Calculated properties

B3Ca4GdO10 (Cm, monoclinic) by DFT (LDA) (remark: in its own antiferromagnetic order) -> total magnetic moment per atom 0.00 μ_B/atom
rock-salt KCl (Fm-3m) by HSE06+D3 -> K0 21 GPa [lab value: bulk modulus 18.2 GPa (298 K)]